Computed values

nitrided SiO2 on Si0.75Ge0.25(110) strained to Si, mean line of the regular Ge atoms inside the Si0.75Ge0.25 in a stack; PBEsol on HSE06 geometries (remark: one small model of the interface); std. dev. over atoms of the initial-state Ge 2p BE shift 0.04 eV
nitrided GeO2 on Ge(001), mean line of the regular Ge atoms inside the amorphous GeO2 in a stack; PBEsol on HSE06 geometries (remark: one small model of the interface); std. dev. over atoms of the initial-state Ge 2p BE shift 0.13 eV